{"compound": "W2BiCuO8", "space_group": "#1", "system": "+1% (001) biaxial strain", "method": "DFT-PBEsol", "longest distance from Cu to its first shell of neighbours [Å]": 1.843, "strain normal to the (001) plane [%]": -1.204}
{"compound": "AuCaAs", "space_group": "#187", "system": "uniaxial strain ∥ [1-100]: +3%", "method": "DFT-r2SCAN", "mean transverse strain [%]": -0.970}
{"compound": "Ti3CuRh2", "space_group": "#65", "method": "r2SCAN+rVV10", "density of states within about 0.2 eV of the Fermi level [states/eV per atom]": 0.783}
{"compound": "ordered CaAl3.5Ga0.5O7", "space_group": "#1", "method": "r2SCAN+D3(BJ)-ATM", "mean electronic relative permittivity": 2.732, "long-wavelength refractive index (mean over directions)": 1.653}
{"compound": "Zn5Pb2S5Te2", "space_group": "#160", "method": "r2SCAN+SOC", "formation energy [eV per atom]": -0.60}
{"compound": "ordered HgSi0.75Ge0.25Te", "space_group": "#156", "method": "r2SCAN+rVV10", "density of states within about 0.4 eV of the Fermi level [states/eV per atom]": 0.306, "highest zone-centre vibration of the computed cell [cm⁻¹]": 249.1, "energy of mixing from HgGeTe and HgSiTe in the P3m1 structure [meV/atom]": 0.087}
{"compound": "PtCaGeSi2", "space_group": "#107", "method": "DFT-HSE06", "volume [Å³ per atom]": 18.3}
{"compound": "Rh3P3I5F", "space_group": "P31m", "method": "rVV10", "lowest optical phonon at the zone centre (negative if imaginary) [cm⁻¹]": 41.01}